BaPdAg₂ (R3̄m) | DFT (LDA) | lowest optical phonon at the zone centre (negative if imaginary): 49.93 cm⁻¹
indium sulfide (Imm2), uniaxial strain ∥ [100]: +1% | PBEsol on HSE06 bands+SOC | electron mobility at 300 K (mean over directions): 168.1 cm²/(V s) | electron mobility at 300 K (along the stress): 148.4 cm²/(V s) | electron mobility at 300 K (across the stress, on average): 177.9 cm²/(V s) [observed: unstrained In2S3 (I41/amd): electron mobility 17.6 cm²/(V s)]